Calculations on a Ga atom (bonded to 4 O; 2.36 Å from the defect) at an O vacancy (charge +2; the missing O was bonded to 1 In, 1 Ga and 2 Zn; nearest metals Zn at 1.9 Å, Ga at 2.4 Å, Zn at 2.5 Å, In at 2.6 Å and Ga at 3.4 Å) in InGaZnO₄ in the amorphous state with HSE06 on r²SCAN geometries (remark: such values missed their lab check; a learned potential made the glass; includes a lasting rearrangement of the glass) yield a ⁷¹Ga NMR quadrupolar coupling parameter C_Q of 19.1 MHz. With r²SCAN with semicore states, we obtain for a Ga atom (bonded to 5 O at 1.84 to 2.27 Å) in amorphous oxide with a metal composition of In:Ga:Zn = 2:1:1 (sample 3, generated by quenching, no defect introduced) (remark: such values missed their lab check; a learned potential made the glass) a ⁷¹Ga NMR quadrupolar coupling parameter C_Q of 13.1 MHz.